Calculated properties

B3LYP-D4/C-PCM gives the second activated complex in the rupture of the Si–N bond of Si(NH₂)₃–N(SiH₃)₂ (a cluster mimicking silicon nitride) by NH₂O⁻ in aqueous medium (3 further explicit waters, etchant at 1 mol/L, associative path; at this point: Si-N breaks) a r(Si–N_leaving) of 2.687 angstrom and an imag. freq. (abs. value) of 74 cm-1.

DFT-r2SCAN predicts that a Ga atom (bonded to 5 O; 2.59 Å from the defect) at interstitial H (charge +1; as a hydroxyl; nearest metals Ga at 2.6 Å, Zn at 2.6 Å, Ga at 2.6 Å, Ga at 2.9 Å and Ga at 3.3 Å) in amorphous phase of In-Ga-Zn-O with 2:3:1 cation stoichiometry (remark: such values missed their lab check; a learned potential made the glass) has a ⁷¹Ga C_Q of -14.2 MHz and an EFG tensor asymmetry of 0.76.

r²SCAN on HSE06 geometries gives the point defect Sc_Si in quartz (silicon dioxide) (P3₂21) (charge 0, spin 1/2, about C1 symmetry, nucleus: Sc with 4 O at 1.89 to 2.11 Å, part of the defect, 2.11 Å from the atom with the most spin) (remark: not checked against measurements; HSE06, which gave the structure, may spread the hole too far) a CQ(⁴⁵Sc) of -44.3 MHz.

rev-vdW-DF2 gives the surface reaction RuH(PF₂)(PF₃)_ads → RuH(PF₃)_ads + PF₂_ads over Ru(0001) (remark: this method missed its lab check; the barrier may be too low, as DFT didn't follow the whole path; an earlier saddle may be higher) an intrinsic activation energy of the surface step, from the adsorbed reactant of 0.71 eV.

LAK on r²SCAN geometries gives a Zn atom (bonded to 5 O; 3.20 Å from the defect) at an O vacancy (charge 0; the missing O was bonded to 4 Zn; nearest metals Zn at 1.5 Å, Zn at 1.8 Å, Zn at 1.9 Å, Zn at 3.2 Å and Zn at 3.3 Å) in amorphous In-Ga-Zn oxide (In:Ga:Zn = 1:1:4) (remark: such values missed their lab check; a learned potential made the glass) a nuclear quadrupole coupling constant C_Q of ⁶⁷Zn of -3.8 MHz.

detailed balance with unit sticking on optB88-vdW//rev-vdW-DF2 predicts that cyclo-C(CH₂CH₃)CH₂CH₂CH₂CH adsorbed on Ir(211) (remark: the same calculation in rev-vdW-DF2 missed its lab check on binding energies) has a log10(k_des/s⁻¹) at 200 °C of -6.5, a log10(k_des/s⁻¹) at 300 °C of -2.2 and a log10(k_des/s⁻¹) at 400 °C of 0.8.

r²SCAN+rVV10 gives the band of the rock of CH3 bonded to Si (the highest in wavenumber of 3 such; 3 modes per cell) at the reacting site after the step N-H* + SiMe3Cl → N-SiMe3* + HCl on β-Si3N4(0001) with 6.0 NH2 and 6.0 NH per nm² (1.5 nm² cell) (remark: such values missed their lab check in r2SCAN+rVV10; the product may have lower forms) a lowest harmonic normal-mode frequency within the band of 847 cm-1, a highest harmonic frequency in the band of 874 cm-1, a harmonic infrared absorption frequency for surface-normal polarisation of 866 cm-1 and a harmonic frequency for in-plane polarization of 856 cm-1.

r²SCAN+rVV10 predicts that O₃ on the bare copper (111) surface (coverage 1.14 per nm², intact) (remark: at best metastable, as a reacted form is lower in r2SCAN+rVV10) has a deformation energy of the surface of 0.22 eV, a deformation energy of the adsorbate of 1.21 eV, an interaction term of the adsorption energy, with adsorbate and surface in their deformed geometries of -4.36 eV, a nonlocal correlation contribution to the adsorption energy (dispersion) of -0.24 eV, a change in zero-point energy upon adsorption of 0.01 eV and a highest harmonic ν̃ of the adsorbate of 799 cm-1.

r²SCAN+rVV10 predicts that one V atom on free-standing pristine monolayer 1T-PtSe2 (remark: not checked against measurements) has a penetration barrier through the sheet from the most stable site of 1.64 eV.

rev-vdW-DF2//r²SCAN+rVV10 predicts that trichloro(cyclopentadienyl)hafnium adsorbed on a full inhibitor layer of aniline (bound by aniline → C6H6N* + ½ H2; 2.0 per nm²), less one molecule per cell, on bare W(110) (1.48 nm² cell) (remark: not checked against measurements) has a non-dissociative adsorption energy (negative if bound) of -2.33 eV.

transition-state theory on r²SCAN+rVV10 gives bis(ethylcyclopentadienyl)ruthenium adsorbed on amorphous Al₂O₃ surface bearing 7.2 OH groups per nm² (1.11 nm² cell, gas at 10 Pa) (remark: not checked against measurements; includes a surface proton's move; one patch of a glass that a learned potential made; the slab has a lower form) a log10 θeq of the intact molecule at 250 °C, neglecting reactions of -3.7.

DFT-r2SCAN gives an O atom (bonded to 2 In and 2 Zn; 2.92 Å from the defect) at interstitial H (charge -1; as a hydroxyl; nearest metals Zn at 2.3 Å, Ga at 2.3 Å, In at 2.5 Å, Ga at 2.8 Å and In at 2.8 Å) in a-InGaZnO₄ model prepared by cooling at 3 K/ps (remark: such values missed their lab check; a learned potential made the glass; it may ionize in a larger cell; metals trap two of the electrons, and in HSE06 such forms are almost never as stable as charge +1) a ¹⁷O quadrupolar coupling constant C_Q of -2.13 MHz and an EFG tensor asymmetry of 0.05.

HSE06 (relaxed in HSE06) predicts that an O vacancy in amorphous In-Zn oxide (In:Zn = 5:1) (mean over sites, Fermi level at the conduction band minimum, against ½O2) (remark: a learned potential made the glass; not checked against measurements; some of its traps are shallow in r2SCAN, and may ionise in a larger cell) has a defect formation energy, q = 0 of 3.15 eV.

r²SCAN+rVV10 predicts that polar o-HfO₂ with 3.12% of the cations replaced by Sr and 1.56% of the O sites left vacant as compensation ((001) film at -2% biaxial strain, one quasi-random Hf31SrO63 cell, uniform polarization reversal with oxygen crossing the cation planes, through Pbcm) (remark: not checked against measurements) has an energy barrier to polarisation reversal, ΔEb of 142.6 meV per formula unit, an energy of the switched state relative to the initial state, with the dopant sites unchanged of -0.1 meV per formula unit and a spontaneous polarisation along c, taken as half the switched charge of 64.4 μC/cm2.

HSE06 on r²SCAN geometries predicts that crystalline germanium (Fd-3m) doped to 1.4×10²¹ cm⁻³ with substitutional antimony (3.12 atomic percent) (periodic array of neutral dopants, at the undoped r2SCAN lattice, no spin-orbit coupling, conduction band edge taken at L) (remark: not checked against measurements) has an energy of the zone-centre electron valley measured from the conduction-band edge, without doping of -0.047 eV, a doping-induced shift of the Γ valley relative to the conduction band edge of 0.037 eV, an energy of the Δ valley (0.81 of the way from Γ to X) above the conduction band minimum in the undoped host of 0.323 eV and a change from undoped to doped in the band-edge-referenced energy of the conduction valley 0.81 of the way from the zone centre to X of -0.053 eV.

ωB97M-V//ωB97X-D3(BJ) predicts that the gas-phase dissociative electron attachment e⁻ + Se(NHMe)2 → Se(NHMe) + NHMe⁻ (remark: not checked against measurements) has a thermodynamic energy threshold E_thr at 0 K of 1.69 eV.

LAK on r²SCAN geometries predicts that a Zn atom (bonded to 4 O at 1.97 to 2.02 Å) in amorphous InZnO_x (In/Zn = 1/1) (defect-free, quenched sample 2) (remark: such values missed their lab check; a learned potential made the glass; the sign means little, as η is near 1) has a nuclear quadrupole coupling constant C_Q of ⁶⁷Zn of 20.4 MHz.

DFT-PBEsol gives migration of the B_Al–V_Al pair in aluminum nitride (AlN) (path: the lowest for long-range travel within one plane, charge -3) (remark: a rival form or path lies close; not checked against measurements) a minimum eigenvalue of ΔPij = Pij(saddle) − ⟨Pij(ground state)⟩, averaged over orientations, P being the elastic dipole tensor (positive for expansion) of -9.0 eV, a second-largest eigenvalue of the migration dipole tensor P_sad − ⟨Pgs⟩, ground state averaged over its orientations, positive sign for dilation of 2.4 eV and a maximum eigenvalue of the elastic dipole difference P_saddle − ⟨Pgs⟩, with ⟨ ⟩ the average over orientations (positive = expansive) of 7.5 eV.

HISS gives a near-interface Ga dangling bond backed by three N, SiO₂ on the polar faces of GaN (0.7 Å into the GaN from interface 1, the Ga face, (0001), of GaN against SiO2, total charge 0, reaction: among the atoms of Ga• + HF, a step that breaks Ga-O, Ga-F, Ga-O and O-H and forms Ga-F and H-H) (remark: one path at one site in one model; an end point may not be fully relaxed; may include a change elsewhere in the stack; not checked against measurements) an EFS relative to neutral DB + HF(g) of -0.76 eV and a total-energy change from separated reactants to separated products of 0.48 eV.

DFT-PBEsol predicts that an O vacancy in a stack of amorphous Al2O3 between TaN(001) electrodes (2.1 Å from the electrode's outer plane at interface 2, at a site bonded to 3 Al + 1 Ta, 8.0×10¹³ per cm²) (remark: one site in one model; the defect moves or rebonds away from this site; not checked against measurements) has an E_f(EF,electrode) relative to molecular O₂ of 4.53 eV and a relocation energy of oxygen from this site to the nearest interface (negative if favorable) of -0.68 eV.

ωB97X-D3(BJ) predicts that the reactant complex (RC) for the insertion reaction RhCl(PF₃)₂ + SiF₂ → Rh(SiClF₂)(PF₃)₂ in the gas phase (singlet) has an entropy change from the isolated reactants at 298 K and 1 bar of -172.5 J/(mol K) and a net charge of the first reactant fragment from Hirshfeld population analysis of -0.04 e.

ωB97M-V//ωB97X-D3(BJ) gives the WHF₄ + H⁺ + 2e⁻ channel in the electron ionization of gas-phase WH₂F₄ (remark: not checked against measurements) a thermodynamic energy threshold E_thr at 0 K of 15.46 eV.

DFT-r2SCAN gives an O atom (bonded to 2 In and 2 Zn; 2.89 Å from the defect) at interstitial H (charge -1; as a hydroxyl; nearest metals Zn at 2.3 Å, Zn at 2.5 Å, Zn at 2.6 Å, In at 2.9 Å and Zn at 2.9 Å) in amorphous phase of In-Ga-Zn-O with 1:1:2 cation stoichiometry (remark: not checked against measurements; a learned potential made the glass; it may ionize in a larger cell; metals trap two of the electrons, and in HSE06 such forms are almost never as stable as charge +1; includes a lasting rearrangement of the glass; without the cell's charged background, about 0.2 eV higher per unit of positive charge; with the core hole its sign may differ) an initial-state O 1s core-level binding energy shift relative to the O average in the defect-free film of -0.06 eV and an initial-state O 1s core-level binding energy shift relative to the same atom in the defect-free structure of 0.10 eV.

rev-vdW-DF2//r²SCAN+rVV10 gives the reaction O-H* + HfCl4 → O-HfCl3* + HCl (first ligand exchange) on a-Ta₂O₅ slab with a surface OH concentration of 4.7 per nm² (1.27 nm² cell) (remark: r2SCAN+rVV10 missed its lab check on barriers; one patch of a glass that a learned potential made) an activation energy from the adsorbed state of 0.74 eV, a TS energy relative to isolated reactants of -1.21 eV and a transition-state energy relative to the adsorbed products of 0.39 eV.